compound & symmetry & functional & C13 [GPa] & C33 [GPa] & C44 [GPa] & ν_H \\
\hline
TiSi3C4 & R3m & HSE06 & 84.11 & 484.6 & 42.15 & 0.300 \\